Computed values

InGaZnO4 in a low-density amorphous state at 5.24 g/cm³, In atom (bonded to 5 O; to 6 O without the defect; 2.49 Å from the defect) at an O vacancy (charge 0; the missing O was bonded to 2 In, 1 Ga and 1 Zn; nearest metals Ga at 1.6 Å, Zn at 1.7 Å, In at 2.5 Å, In at 3.2 Å and Ga at 3.8 Å) by r²SCAN (remark: not checked against measurements; a learned potential made the glass; with the core hole its sign may differ) => initial-state In 1s binding energy relative to the average for indium in the defect-free film 0.41 eV, initial-state ΔBE(In 1s) vs. the same atom without the defect -0.01 eV
gas-phase dissociative ionization e⁻ + SiH3(iBu) → SiH3 + iBu⁺ (rearranged) + 2 e⁻ by PBE0-D3(BJ)//ωB97X-D3(BJ) (remark: not checked against measurements) => thermochemical threshold Eth(0 K) 9.90 eV